formula & space group & system & functional & result \\
\hline
Ca2AgIn & P4/mmm, tetragonal & - & rev-vdW-DF2 & DOS near E_F (about ±0.2 eV) 0.637 states/eV per atom \\
Y2ZrAs3 & I4/mmm, tetragonal & - & SCAN & DOS near E_F (about ±0.2 eV) 0.279 states/eV per atom \\
CoAl4 & I4/mmm, tetragonal & +3.38% shear deformation between [110] and [001] & DFT (r2SCAN) & DOS near E_F (about ±0.2 eV) 0.387 states/eV per atom; free-carrier plasma energy averaged over all directions 6.434 eV; orientation-averaged ρλ product 9.928 10⁻¹⁶ Ω m²; elastic strain energy 3.155 meV/atom; shear stress 2.092 GPa \\
Mg2AuInSe4 & Cm & - & optB88-vdW & DOS near E_F (about ±0.2 eV) 0.072 states/eV per atom \\
SiSn & Cm, monoclinic & - & PBEsol+D3(BJ) & DOS near E_F (about ±0.2 eV) 0.080 states/eV per atom \\
CsSrP & R-3m, rhombohedral & - & DFT (LDA) & DOS near E_F (about ±0.2 eV) 0.497 states/eV per atom \\
Sr2RuGa & R3m, rhombohedral & +1.5% biaxial strain in (0001), no Poisson relaxation & MS-PBEl & DOS near E_F (about ±0.2 eV) 0.821 states/eV per atom; average Fermi velocity 3.706 10⁵ m/s; elastic strain energy 4.318 meV/atom; mean in-plane normal stress in the tension-positive convention 1.441 GPa \\
Hf4CuGeN2 & P-6m2, hexagonal & - & hybrid DFT (HSE06) & DOS near E_F (about ±0.2 eV) 0.269 states/eV per atom \\